First-principles data

## C_O + H near the interface of amorphous SiO2 on amorphous InGaZnO4, 2.5 angstroms inside the InGaZnO4 (amorphous) from interface 2
hybrid DFT (HSE06) results
remark: one site in one model; a metastable level; includes a wider rearrangement of the stack; its depth differs with its charge; this method missed its lab check
thermodynamic charge-state transition energy (0/-1) measured from the valence band top of amorphous InGaZnO4: 1.50 eV

## substitutional C on an O site near the amorphous Al2O3/amorphous InGaZnO4 interface, 6.3 angstroms inside the InGaZnO4 (amorphous) from interface 2
TASK results
remark: one site in one model; the glass itself may hold the carrier; includes a wider rearrangement of the stack; a lower state of another sort isn't counted; an unsure charge correction; the same calculation in HSE06 missed its lab check
thermodynamic charge-state transition energy (+6/+4) measured from the valence band top of amorphous InGaZnO4: 2.39 eV